DFT results

Zn₆VO₄(PO₄)₃ (space group P1) by r2SCAN → hole mass (at 14° from b) 4.3 m_e, hole mass (at 2° from a) 4.9 m_e, hole mass (at 14° from the normal to the ab plane) 14 m_e
Sc₈Ge₃SbTe₄ (space group R3̄m) by r2SCAN → energy of formation -1.21 eV per atom
InSbSe4 (space group P2/m) by r2SCAN+rVV10 → permittivity at 633 nm (ε1) 8.1, permittivity at 633 nm (ε2) 4.5
intermetallic Ca₃RhIn₃Sn₂ (space group P6̄2m) by r2SCAN → electrons per atom (filled shells, Rh 4d) 8.6, band centre from the Fermi level (filled shells, Rh 4d) -1.70 eV, electrons per atom (filled shells, In 5s) 1.2, band centre from the Fermi level (filled shells, In 5s) -5.62 eV, electrons per atom (filled shells, In 5p) 2.3, band centre from the Fermi level (filled shells, In 5p) -2.73 eV